Computed values

When ThP (Fm-3m) is measured, the formation enthalpy is -83.2 kcal/mol, or -1.8 eV/atom (single crystal, 298 K). We ran DFT-PBEsol on cubic ThP (space group Fm3̄m) and found that its formation energy per atom is -1.6 eV/atom.
When tetragonal Zr₂MoN₂ (space group P4/nmm) is calculated with DFT-r2SCAN, the formation energy per atom is -1.6 eV/atom.